bond scission of adsorbed AlH2(CH3) that gives AlH2* and CH3* on the Al-terminated (10-11) surface of Ni2Al3 | harmonic transition-state theory on optB88-vdW//rev-vdW-DF2 (remark: the same calculation in rev-vdW-DF2 missed its lab check on barriers) | log10 of the forward rate constant in s⁻¹ at 200 °C 4.8 | log10 of the forward rate constant in s⁻¹ at 300 °C 6.1 | log10 of the forward rate constant in s⁻¹ at 400 °C 7.0 | log10(k_rev/s⁻¹) at 300 °C, per site at unit coverages 6.2 | log10 of the fraction of gas-phase collisions with the surface that lead to reaction at 300 °C 0.0
α-cristobalite SiO2(101) with 4.9 Q³ silanols/nm², Cl atom (in C2H3Cl2HfO2; bonded to Hf; one of 2 alike) of the adsorbed product of the step O-HfCl3* + AcOH → O-HfCl2(OAc)* + HCl (earlier: HfCl4 binds at O-H and loses Cl as HCl), θ = 0.61 nm⁻² | HSE06 ΔSCF on r2SCAN+rVV10 geometries (remark: not checked against measurements; the product may have lower forms) | ΔBE(Cl 2p3/2) vs. Cl bonded to Hf in HfCl4(g) -1.38 eV
cristobalite-like GeSe2 (space group I-42d, #122), chromium incorporated on the germanium sublattice | r2SCAN+rVV10 with HSE06 band edges (remark: less sure for a partly filled d or f shell; a charge may not be stable; this method missed its lab check) | double acceptor level (-/2-) above Ev 2.07 eV | double acceptor level (-/2-) below Ec 0.31 eV | triple acceptor level (2-/3-) above Ev 2.09 eV | triple acceptor level (2-/3-) below Ec 0.28 eV
diamond-cubic Ge (space group Fd-3m, #227), pair made of a substitutional sulfur atom and oxygen in an interstitial position, lowest-energy configuration for each charge state | HSE06 | lowest eigenvalue of the elastic dipole tensor in charge state +2, with the Fermi level at the VBM (positive for lattice expansion) 3.0 eV | intermediate principal value of the elastic dipole tensor (positive = expansive) for charge state +2, Fermi level at the VBM 4.5 eV | largest eigenvalue of the defect force-dipole tensor at charge +2, with the Fermi level at the valence band edge (positive when the defect expands the lattice) 14.4 eV